Calculated properties

With PBEsol (partly with r2SCAN force constants) + T-matrix and Boltzmann transport, we obtain for a Gd substitutional on Si in 4H-SiC (4H structure, k site of the Si sublattice, defect charge -1, 1e20 defects per cm³, phonon-carrier scattering excluded, isotropic average) (remark: the same calculation in r2SCAN missed its lab check on dopants that give free carriers; the defect's scattering is probably a little low; from a small supercell, whose images affect the defect strongly) a κL (300 K, boundary MFP 20 nm) of 24.8 W/mK, a κL (300 K, boundary MFP 100 nm) of 52.0 W/mK and a κL (300 K, boundary MFP 1000 nm) of 78.5 W/mK.